LuSF (#166); HSE; theoretical energy band gap: 3.37 eV
LiMg2AlS4 (#65); r²SCAN; D_calc: 2.59 g/cm³; ΔE vs. competing phases: 48 meV per atom
Pb2TiO4 (#139); r²SCAN; atomic volume: 14.0 Å³/atom
Ti2ReB2 (#127); PBEsol, fully quasi-harmonic; mean linear thermal expansion coefficient at 300 K (full QHA, PBEsol): 5.5 10⁻⁶/K
Ca3Mg2Cu2As4 (#164), temperature: 300; Boltzmann equation in r²SCAN+rVV10; orientation-averaged phonon thermal conductivity at 300 K from r²SCAN Boltzmann transport calculations: 4.35 W/(m K)
Li4Ti11B6O12 (#150); r²SCAN (remark: the magnetic order is undecided); magnetic moment per atom: 0.01 μB per atom
ScHgH (#129); GGA-PBEsol; atomic volume: 14.6 Å³/atom
Sn3SeS2 (Cmc21); r²SCAN; D_calc: 5.16 g/cm³; atomisation energy per atom: 3.50 eV atom⁻¹